With DFT (PBEsol), we obtain for ordered Ba0.5Sr0.5SnN2 (I-4) a compression modulus of 87 GPa.
With r2SCAN meta-GGA, we obtain for Pt3B (P2221) a unit cell dimension a of 3.829 Å, a b of 7.265 Å and a c-axis lattice parameter of 3.964 Å.
Calculations on UReB4 (Cmmm) with LDA+SOC (remark: doubtful: it includes the strain energy of another functional's geometry) yield a heat of formation of -0.5 eV/atom.
With r2SCAN meta-GGA, we obtain for zinc substituting for germanium in C38-type manganese aluminum germanide (1 out of 8) a unit cell dimension a of 3.834 Å, a c-axis lattice parameter of 6.003 Å, a doped-site bond distance d_avg, averaged over the 9 nearest neighbours of 2.586 Å and a change in average atomic volume of -0.825 %.